{"compound": "amorphous SiO₂ surface bearing 4.1 OH groups per nm²", "system": "reaction WF6 → WF5* + F* at a full inhibitor layer of bis(dimethylamino)dimethylsilane (bound by SiMe2(NMe2)2 + H* → SiC4H12N* + C2H7N; 2.1 per nm²), 1.45 nm² cell", "method": "r²SCAN+rVV10", "remark": "not checked against measurements; an unconfirmed saddle; one patch of a glass that a learned potential made; the slab has a lower form", "ΔE‡ relative to the separated reactants [eV]": 1.05, "reaction barrier from the adsorbed state [eV]": 1.49, "increase in TS energy caused by the inhibitor, relative to the uninhibited surface, each at its best site [eV]": 0.77}